{"compound": "C₉H₆DyN₃O₇", "space_group": "P1̄", "method": "r²SCAN+rVV10", "effective electron mass at 5° to the b* axis [mₑ]": 2.5, "electron effective mass at 3° from the a axis [mₑ]": 13, "effective electron mass at 3° to the ab-plane normal [mₑ]": 37}
{"compound": "C₁₂H₁₈Br₂", "space_group": "P2₁/c", "method": "r²SCAN+rVV10", "effective electron mass at 20° to the ab-plane normal [mₑ]": 0.73, "electron effective mass at 20° from the a axis [mₑ]": 2.8, "electron m* (∥ b) [mₑ]": 13}
{"compound": "Ba₃Na₄P₄", "space_group": "Immm", "method": "r²SCAN+rVV10", "electron m* (∥ b) [mₑ]": 0.27, "me* along a [mₑ]": 0.58, "electron effective mass along c [mₑ]": 36}
{"compound": "Mn₂O₄Zn", "space_group": "Fddd", "method": "r²SCAN+U", "electron m* (∥ b) [mₑ]": 0.80, "me* along a [mₑ]": 1.2, "electron effective mass along c [mₑ]": 3.2}